## Mn2Au3Si (manganese gold silicide) [P2_1/m]
DFT (r2SCAN) results
density: 11.71 g/cm³
energy above competing phases: 51 meV/atom
cohesive energy: 3.80 eV/atom
states at Fermi level: 0.29 per eV per atom

## VPt intermetallic [P4/mmm]
DFT (r2SCAN) results
largest atomic moment: 1.10 μB
magnetisation: 0.00 T
size of the spin polarisation at Fermi level: 0.00 %
lead of parallel spins over the best other order: -43.4 meV per magnetic atom